cubic Laves phase LuAl₂ | DFT (PBEsol) | volume per atom: 19 Å³/atom